First-principles data

compound  space group  functional  magnetic moment [μB per atom]
NbB₃  R3̄m  r2SCAN  0.00
Ca₃Mn₂ZnP₄  P3m1  r2SCAN+rVV10  0.00
SrIr2Ge  R-3m  r2SCAN  0.00
TaNi6Al  P4/mmm  r2SCAN  0.00
CoPSe  Pmn21  r2SCAN+rVV10  0.00
C₃N  R3̄m  r2SCAN  0.00
Nb₄B₃C  Cmcm  PBE  0.00
RbCu4Br5  F-43m  HSEsol  0.00